Relaxed structures from a DFT study of interstitial H at the Si core of the 30° Shockley partial in SiC (F-43m)

They can include metastable forms and reference structures, such as a clean host or a free molecule. Learned potentials proposed many of the starting structures, and made any amorphous part.

The defect in the dipole's cell (C288HSi288, charge +1), relaxed in r2SCAN:
577
Lattice="16.4965 -15.1155 0.7512 15.6266 15.1155 -0.6638 0 0 12.3218" pbc="T T T"
C 9.608 7.229 -0.273
Si 20.341 5.348 -0.165
C 20.323 7.224 -0.171
Si 11.405 7.851 -0.19
Si 22.093 7.859 -0.226
C 11.423 9.748 -0.171
C 16.857 2.197 -0.051
Si 13.272 2.825 -0.091
Si 18.618 2.831 -0.076
C 13.223 4.71 -0.142
C 18.575 4.713 -0.122
Si 15.003 5.337 -0.121
C 14.987 7.224 -0.133
Si 16.766 7.851 -0.129
C 16.771 9.737 -0.106
Si 13.22 10.369 -0.11
Si 18.549 10.362 -0.124
C 18.569 12.247 -0.073
Si 11.667 0.3 0.042
Si 16.939 0.312 0.037
C 13.267 12.263 -0.039
Si 15.069 12.897 -0.02
C 9.975 -0.363 0.115
Si 9.989 -2.252 0.229
Si 20.638 -2.196 0.184
C 22.523 -5.33 0.318
C 24.33 -2.741 0.331
Si 8.253 -4.815 0.366
Si 24.317 -4.679 0.385
C 8.274 -2.995 0.36
C 6.464 -5.394 0.454
Si 4.706 -2.234 0.546
Si 26.176 -2.188 0.643
C 4.735 -0.338 0.657
Si 3.049 0.318 0.742
C 31.683 -0.322 0.843
Si 29.932 0.318 0.895
C 3.237 2.21 0.912
C 26.415 -0.31 0.968
Si 5.059 2.82 0.973
Si 24.784 0.532 1.07
Si 26.551 2.913 1.14
C 5.099 4.713 1.058
C 26.556 4.775 1.168
Si 6.905 5.317 1.19
Si 8.708 7.869 1.24
C 7.368 -0.502 1.258
C 8.785 2.144 1.317
C 24.79 2.356 1.298
C 10.525 4.701 1.328
Si 22.998 5.386 1.292
C 22.987 7.251 1.299
Si 10.565 2.808 1.384
Si 21.273 2.849 1.403
C 15.903 4.711 1.427
C 21.24 4.727 1.367
Si 12.313 5.333 1.381
Si 17.676 5.34 1.417
C 12.304 7.225 1.364
C 17.658 7.223 1.407
Si 14.093 7.85 1.404
Si 19.432 7.851 1.378
C 14.106 9.741 1.43
C 19.43 9.73 1.398
Si 15.893 10.368 1.445
C 14.181 2.195 1.473
C 19.523 2.204 1.469
Si 15.95 2.826 1.475
C 15.934 12.259 1.507
Si 17.722 12.894 1.495
C 12.526 -0.325 1.62
C 17.856 -0.317 1.591
C 23.195 -0.279 1.579
Si 9.001 0.268 1.57
Si 14.28 0.31 1.584
Si 19.611 0.322 1.562
C 14.403 -12.901 1.689
Si 16.19 -12.27 1.669
C 16.233 -10.38 1.729
Si 18.021 -9.754 1.741
Si 16.223 -4.717 1.739
C 16.177 -2.832 1.69
Si 12.61 -2.209 1.706
Si 17.946 -2.203 1.687
Si 12.701 -9.728 1.777
C 12.695 -7.852 1.796
C 18.035 -7.862 1.765
Si 14.469 -7.227 1.765
Si 19.823 -7.237 1.801
C 14.449 -5.345 1.753
C 19.817 -5.342 1.782
Si 10.889 -4.733 1.815
Si 21.604 -4.71 1.83
C 10.856 -2.853 1.78
C 21.576 -2.812 1.768
Si 7.359 -2.303 1.84
Si 23.363 -2.16 1.805
C 23.416 -7.886 1.919
Si 9.137 -7.245 1.896
C 9.125 -5.38 1.909
C 25.219 -5.33 1.964
Si 5.576 -4.763 2.008
C 5.589 -2.893 2.036
Si 27.026 -4.736 2.111
Si 5.798 0.273 2.113
C 27.065 -2.84 2.188
Si 28.886 -2.217 2.262
C 2.19 -0.326 2.275
Si 0.446 0.316 2.325
C 29.028 -0.32 2.425
Si 27.306 0.343 2.489
C 5.989 2.153 2.504
C 27.394 2.232 2.647
Si 25.666 5.389 2.729
Si 7.817 2.743 2.78
Si 23.888 2.932 2.824
C 7.813 4.663 2.766
C 23.886 4.782 2.822
Si 9.607 5.318 2.841
C 9.608 7.227 2.808
C 13.219 4.707 2.939
Si 20.34 5.352 2.913
C 14.987 7.224 2.947
C 20.324 7.23 2.907
Si 11.404 7.851 2.891
Si 22.094 7.87 2.851
C 11.421 9.749 2.911
C 11.483 2.183 2.967
C 16.857 2.198 3.025
C 22.165 2.235 2.952
Si 13.265 2.819 2.992
Si 18.616 2.834 3.001
C 18.574 4.716 2.956
Si 15.001 5.336 2.959
Si 16.768 7.852 2.951
C 16.777 9.74 2.975
Si 13.218 10.368 2.972
Si 18.559 10.367 2.956
C 13.26 12.261 3.043
C 18.601 12.258 3.006
C 15.193 -0.32 3.129
C 20.52 -0.306 3.131
Si 11.584 0.302 3.133
Si 16.945 0.313 3.111
Si 22.248 0.364 3.056
Si 15.061 12.896 3.061
C 17.061 -12.904 3.199
Si 18.859 -12.275 3.211
C 13.512 -2.84 3.245
Si 15.273 -2.205 3.217
C 9.79 -0.343 3.216
Si 13.545 -12.258 3.251
C 13.572 -10.372 3.302
C 18.906 -10.384 3.283
Si 20.703 -9.765 3.338
Si 15.353 -9.745 3.28
C 15.358 -7.858 3.301
Si 11.805 -7.233 3.348
Si 17.139 -7.232 3.302
C 11.787 -5.357 3.341
C 17.124 -5.344 3.288
Si 13.554 -4.722 3.293
Si 18.905 -4.718 3.305
C 18.863 -2.828 3.252
Si 9.944 -2.219 3.313
Si 20.638 -2.195 3.268
C 10.033 -7.867 3.409
C 20.721 -7.866 3.355
Si 22.516 -7.244 3.432
C 22.52 -5.333 3.4
C 24.323 -2.765 3.422
C 6.456 -5.374 3.533
Si 8.218 -4.734 3.452
Si 24.314 -4.694 3.47
C 8.18 -2.818 3.451
Si 4.768 -2.243 3.622
Si 26.154 -2.206 3.713
C 4.948 -0.35 3.713
Si 3.148 0.303 3.805
C 31.657 -0.324 3.928
C 26.314 -0.3 3.974
Si 29.917 0.322 3.979
C 3.261 2.197 3.986
Si 5.074 2.808 4.047
C 5.105 4.707 4.131
Si 26.554 2.906 4.214
C 26.547 4.766 4.25
Si 24.758 0.521 4.345
Si 6.907 5.315 4.266
Si 8.709 7.867 4.322
C 8.751 2.126 4.416
C 24.778 2.314 4.354
C 10.518 4.692 4.411
C 21.232 4.733 4.447
Si 22.989 5.395 4.371
C 12.302 7.222 4.444
C 22.983 7.257 4.373
C 19.509 2.207 4.548
Si 10.552 2.794 4.472
Si 21.255 2.857 4.49
C 15.904 4.71 4.507
Si 12.31 5.328 4.462
Si 17.675 5.34 4.497
C 17.657 7.222 4.487
Si 14.092 7.848 4.484
Si 19.43 7.85 4.459
C 14.106 9.74 4.508
C 19.428 9.728 4.482
Si 15.894 10.367 4.524
Si 14.282 0.309 4.644
Si 19.587 0.323 4.644
C 14.182 2.194 4.551
Si 15.95 2.826 4.553
C 15.936 12.258 4.581
Si 17.724 12.895 4.566
C 12.532 -0.328 4.667
C 17.84 -0.318 4.667
C 23.186 -0.286 4.655
C 14.4 -12.9 4.774
Si 16.188 -12.268 4.752
C 16.231 -10.379 4.811
Si 18.019 -9.751 4.823
C 18.033 -7.861 4.846
Si 14.467 -7.229 4.847
C 14.447 -5.347 4.835
Si 16.221 -4.719 4.821
C 10.856 -2.858 4.835
C 16.173 -2.834 4.772
Si 12.609 -2.212 4.773
Si 17.94 -2.203 4.768
Si 8.929 0.261 4.823
Si 12.697 -9.732 4.859
C 12.692 -7.855 4.879
Si 19.821 -7.238 4.882
C 19.815 -5.343 4.864
Si 10.889 -4.737 4.882
Si 21.602 -4.713 4.913
C 21.572 -2.813 4.852
Si 23.359 -2.178 4.897
C 23.416 -7.888 4.998
Si 9.136 -7.247 4.956
C 9.126 -5.383 4.954
C 25.218 -5.334 5.046
Si 5.573 -4.768 5.1
C 5.577 -2.901 5.148
Si 7.337 -2.296 5.101
Si 27.022 -4.729 5.191
C 27.052 -2.823 5.266
Si 28.874 -2.216 5.34
C 2.202 -0.324 5.32
Si 0.452 0.316 5.38
Si 5.722 0.29 5.366
C 28.985 -0.316 5.494
Si 27.252 0.357 5.601
C 5.957 2.177 5.603
C 7.341 -0.49 5.681
C 27.377 2.237 5.729
C 7.808 4.671 5.848
Si 25.656 5.393 5.812
Si 7.798 2.758 5.871
Si 23.867 2.929 5.914
C 23.876 4.785 5.888
Si 9.605 5.319 5.923
C 9.608 7.227 5.888
Si 22.09 7.862 5.932
C 11.5 2.185 6.046
C 22.146 2.228 6.022
C 13.224 4.71 6.019
C 18.571 4.715 6.038
Si 15.003 5.336 6.04
Si 20.336 5.352 5.996
C 14.987 7.223 6.028
C 20.321 7.227 5.989
Si 16.767 7.85 6.032
Si 11.404 7.852 5.97
C 11.421 9.752 5.988
Si 13.22 10.37 6.049
Si 18.549 10.361 6.037
Si 22.215 0.349 6.14
C 16.851 2.196 6.107
Si 13.272 2.824 6.07
Si 18.61 2.833 6.084
C 16.772 9.736 6.055
C 18.57 12.246 6.088
C 13.264 12.265 6.116
Si 15.067 12.897 6.137
C 15.172 -0.32 6.21
C 20.483 -0.306 6.192
Si 11.668 0.3 6.202
Si 16.93 0.311 6.191
C 17.065 -12.905 6.274
Si 13.536 -12.259 6.333
Si 18.863 -12.276 6.286
C 13.5 -2.836 6.326
C 18.854 -2.832 6.33
Si 15.264 -2.205 6.297
Si 20.625 -2.193 6.348
C 9.975 -0.363 6.276
C 13.568 -10.375 6.384
C 18.908 -10.385 6.358
Si 20.705 -9.77 6.415
Si 15.35 -9.747 6.361
C 15.356 -7.861 6.382
C 20.722 -7.87 6.435
Si 11.798 -7.229 6.43
Si 17.137 -7.235 6.383
C 11.777 -5.351 6.422
C 17.122 -5.347 6.369
Si 13.547 -4.72 6.374
Si 18.901 -4.721 6.386
Si 9.989 -2.252 6.39
C 10.023 -7.853 6.489
Si 22.516 -7.247 6.512
C 22.519 -5.337 6.481
Si 8.253 -4.814 6.526
C 8.274 -2.995 6.52
C 24.319 -2.769 6.501
C 6.463 -5.391 6.612
Si 24.314 -4.694 6.553
Si 4.707 -2.235 6.707
Si 26.146 -2.181 6.807
C 4.736 -0.338 6.818
Si 3.05 0.318 6.902
C 31.673 -0.321 6.996
C 26.291 -0.282 7.09
Si 29.92 0.321 7.05
C 3.238 2.209 7.073
Si 5.06 2.819 7.135
C 5.099 4.712 7.219
Si 26.52 2.904 7.298
C 26.544 4.769 7.328
C 7.369 -0.502 7.42
C 24.745 2.357 7.41
Si 6.905 5.316 7.351
Si 8.709 7.867 7.402
C 8.786 2.144 7.478
Si 10.566 2.808 7.546
C 10.526 4.701 7.49
C 21.232 4.732 7.527
Si 12.314 5.333 7.542
Si 22.988 5.397 7.451
C 12.304 7.226 7.524
C 22.982 7.259 7.455
Si 19.432 7.851 7.541
C 23.077 -0.313 7.65
C 14.181 2.194 7.635
C 19.507 2.205 7.629
Si 15.95 2.825 7.637
Si 21.256 2.853 7.57
C 15.904 4.71 7.589
Si 17.676 5.34 7.579
C 17.658 7.223 7.569
Si 14.093 7.851 7.564
C 14.106 9.742 7.589
C 19.431 9.73 7.559
Si 15.893 10.369 7.605
C 17.831 -0.32 7.745
Si 9.002 0.268 7.732
Si 14.28 0.309 7.745
Si 19.575 0.32 7.717
C 15.933 12.26 7.664
Si 17.721 12.894 7.654
C 14.399 -12.902 7.849
Si 16.188 -12.272 7.83
C 16.17 -2.836 7.85
Si 17.936 -2.205 7.847
C 12.526 -0.325 7.781
Si 24.713 0.536 7.751
C 16.231 -10.382 7.89
Si 18.019 -9.756 7.903
Si 12.692 -9.733 7.939
C 18.032 -7.865 7.926
Si 14.465 -7.23 7.926
C 14.445 -5.348 7.913
C 19.81 -5.349 7.943
Si 16.218 -4.721 7.9
C 10.855 -2.853 7.941
C 21.553 -2.825 7.929
Si 12.609 -2.21 7.867
C 12.69 -7.856 7.957
Si 19.819 -7.241 7.962
Si 10.888 -4.733 7.976
Si 21.595 -4.717 7.993
Si 7.359 -2.304 8.001
Si 23.329 -2.165 7.951
C 23.416 -7.888 8.081
Si 9.136 -7.244 8.057
C 9.125 -5.379 8.069
C 25.221 -5.335 8.126
Si 5.576 -4.763 8.169
C 5.59 -2.893 8.197
Si 27.025 -4.729 8.269
C 27.062 -2.83 8.341
Si 5.798 0.273 8.274
Si 28.883 -2.216 8.417
C 2.188 -0.327 8.433
Si 0.443 0.316 8.481
C 29.02 -0.32 8.568
Si 27.288 0.33 8.66
C 5.989 2.153 8.665
C 27.374 2.227 8.801
Si 7.817 2.743 8.941
C 7.814 4.663 8.928
Si 25.66 5.391 8.893
Si 23.88 2.958 8.981
C 23.873 4.806 8.974
Si 9.607 5.318 9.002
C 9.609 7.227 8.969
Si 22.094 7.87 9.014
C 11.483 2.183 9.129
C 22.156 2.222 9.098
C 13.22 4.707 9.1
C 18.575 4.715 9.12
Si 15.002 5.336 9.121
Si 20.341 5.351 9.078
C 14.987 7.224 9.108
C 20.324 7.23 9.07
Si 11.404 7.852 9.05
Si 16.769 7.852 9.113
C 16.777 9.741 9.135
C 11.421 9.751 9.069
Si 13.218 10.37 9.131
Si 18.559 10.367 9.117
Si 22.187 0.325 9.187
C 16.857 2.197 9.19
Si 13.266 2.819 9.153
Si 18.617 2.832 9.167
C 13.262 12.263 9.198
C 18.6 12.258 9.166
Si 15.061 12.897 9.219
C 15.192 -0.321 9.293
C 20.46 -0.313 9.273
Si 11.585 0.302 9.295
Si 16.942 0.312 9.276
C 17.059 -12.904 9.358
Si 13.529 -12.262 9.409
Si 18.858 -12.276 9.371
C 18.906 -10.385 9.443
Si 15.348 -9.748 9.44
C 17.119 -5.349 9.449
C 13.511 -2.84 9.407
C 18.849 -2.836 9.411
Si 15.271 -2.206 9.379
Si 20.618 -2.198 9.427
C 9.791 -0.343 9.377
C 13.566 -10.375 9.462
Si 20.703 -9.765 9.499
C 15.354 -7.861 9.462
C 20.721 -7.867 9.516
Si 11.803 -7.233 9.51
Si 17.136 -7.236 9.462
C 11.786 -5.357 9.502
Si 13.553 -4.722 9.455
Si 18.899 -4.723 9.466
Si 9.945 -2.219 9.475
C 10.032 -7.864 9.57
Si 22.516 -7.243 9.592
C 22.521 -5.332 9.56
Si 8.218 -4.734 9.613
Si 24.317 -4.685 9.627
C 8.18 -2.818 9.613
C 24.33 -2.756 9.567
C 6.456 -5.374 9.695
Si 4.768 -2.243 9.783
Si 26.176 -2.188 9.886
C 4.946 -0.35 9.874
Si 3.146 0.303 9.965
C 31.659 -0.323 10.082
Si 29.917 0.32 10.135
Si 24.747 0.527 10.127
C 3.261 2.197 10.147
C 26.403 -0.316 10.201
Si 5.074 2.809 10.208
C 5.105 4.708 10.291
Si 26.534 2.904 10.376
C 26.551 4.771 10.41
Si 6.907 5.316 10.427
C 24.772 2.355 10.485
Si 22.994 5.394 10.536
C 22.984 7.257 10.538
Si 8.708 7.871 10.482
C 8.751 2.126 10.577
Si 10.552 2.795 10.633
Si 21.273 2.846 10.648
C 10.518 4.692 10.572
C 21.238 4.727 10.61
Si 12.31 5.328 10.623
C 12.302 7.222 10.604
C 17.658 7.222 10.649
Si 14.092 7.849 10.645
Si 19.431 7.85 10.622
C 19.428 9.728 10.643
C 23.129 -0.3 10.696
C 14.184 2.195 10.713
C 19.519 2.204 10.714
Si 15.952 2.826 10.716
C 15.905 4.71 10.669
Si 17.677 5.34 10.659
C 14.105 9.741 10.669
Si 15.893 10.369 10.685
C 15.934 12.26 10.741
Si 17.723 12.895 10.727
C 12.534 -0.328 10.83
C 17.843 -0.319 10.838
Si 14.284 0.309 10.809
Si 19.592 0.319 10.808
C 14.395 -12.901 10.929
Si 16.183 -12.269 10.91
C 16.173 -2.834 10.934
Si 12.61 -2.212 10.935
Si 17.94 -2.205 10.931
C 16.23 -10.38 10.971
Si 18.018 -9.752 10.983
Si 12.696 -9.731 11.02
C 12.693 -7.853 11.04
C 18.032 -7.862 11.006
Si 14.467 -7.229 11.008
Si 19.821 -7.238 11.042
C 14.447 -5.346 10.997
C 19.813 -5.345 11.023
Si 10.89 -4.736 11.044
Si 16.22 -4.719 10.982
C 10.857 -2.857 10.997
C 21.565 -2.818 11.005
Si 23.346 -2.148 11.015
Si 8.929 0.261 10.984
Si 9.137 -7.246 11.118
C 9.126 -5.382 11.115
Si 21.601 -4.712 11.071
C 23.417 -7.887 11.159
C 25.22 -5.329 11.205
Si 5.573 -4.769 11.262
C 5.577 -2.902 11.31
Si 7.337 -2.297 11.263
Si 27.027 -4.732 11.353
C 27.069 -2.838 11.431
Si 28.887 -2.214 11.502
C 2.201 -0.324 11.48
Si 0.451 0.316 11.54
Si 5.721 0.29 11.527
C 29.028 -0.318 11.663
Si 27.291 0.331 11.744
C 7.34 -0.49 11.842
C 5.956 2.177 11.764
C 27.379 2.229 11.887
H 24.592 0.539 11.952
Si 7.798 2.758 12.032
C 7.808 4.672 12.009
Si 25.664 5.396 11.971
Si 23.911 2.921 12.061
C 23.888 4.783 12.056
Si 9.605 5.32 12.083
C 11.5 2.185 12.207
C 22.182 2.221 12.186
Si 22.267 0.341 12.265
C 17.063 -12.904 12.433
Si 18.862 -12.276 12.446
C 15.179 -0.319 12.376
C 20.523 -0.309 12.363
Si 13.533 -12.262 12.492
C 13.571 -10.374 12.543
C 18.908 -10.384 12.518
Si 15.351 -9.747 12.521
C 15.358 -7.86 12.543
Si 17.139 -7.233 12.543
C 17.124 -5.345 12.53
Si 13.549 -4.718 12.536
Si 18.905 -4.719 12.546
C 13.503 -2.835 12.488
C 18.862 -2.83 12.492
Si 15.267 -2.204 12.46
Si 20.705 -9.768 12.576
C 20.724 -7.868 12.595
Si 11.801 -7.227 12.59
C 11.778 -5.349 12.583
C 10.026 -7.85 12.651
Si 22.518 -7.243 12.672
